Simulation summary

HfZr14Nb in Amm2, no. 38 by r2SCAN -> ⟨q_Bader⟩(Hf) -0.21 e, ⟨q_Bader⟩(Zr) 0.12 e, ⟨q_Bader⟩(Nb) -1.44 e